{"compound": "H2O2 on free-standing graphene", "system": "not dissociated, surface concentration 0.77E14 cm-2", "method": "r2SCAN+rVV10", "surface distortion energy [eV]": 0.00, "ΔE_def of the adsorbate [eV]": 0.00, "interaction energy between the distorted adsorbate and distorted surface [eV]": -0.21, "ΔE_c,nl on adsorption (nonlocal dispersion term) [eV]": -0.10, "zero-point energy change upon adsorption (ΔZPE) [eV]": 0.02, "harmonic wavenumber of the highest-frequency adsorbate mode [cm^-1]": 3750}